Task: estimate the DFT-PBE result for an ultrathin sheet of indium(II) selenide.
Answer: ionization energy 5.44 eV

Task: estimate the DFT-PBE result for an ultrathin sheet of MoSTe (remark: doubtful).
Answer: ionization energy 5.82 eV

Task: estimate the DFT-PBEsol result for a sheet of BiSbTe3.
Answer: ionization energy 5.16 eV

Q: What does DFT-PBE give for an ultrathin sheet of Bi₃SbTe₆ (strained +1.2% along both in-plane axes)?
A: The ionization energy is 5.25 eV.